Calculated properties

[r²SCAN+rVV10] Cr2PbSe4 (No. 10): calculated density = 6.26 g cm⁻³, cohesion energy = 3.79 eV per atom, DOS(EF) = 0.014 per eV per atom